DFT results

We ran r²SCAN+rVV10 on the reaction Ru(tmm)(CO)3 → C7H5O3Ru* + H* (by C-H scission; Ru(tmm)(CO)3 = tricarbonyl(trimethylenemethane)ruthenium) at a full inhibitor layer of butanethiol (bound by BuSH → C4H9S* + ½ H2; 6.1 per nm²), less one molecule per cell, on Co (0001), bare (surface cell area 1.47 nm²) and found that its Bader charge of the reacting Co atom at the transition state is 0.09 e, its Bader charge of the reacting C atom at the transition state is -0.41 e and its Bader charge of the reacting H atom at the transition state is -0.10 e.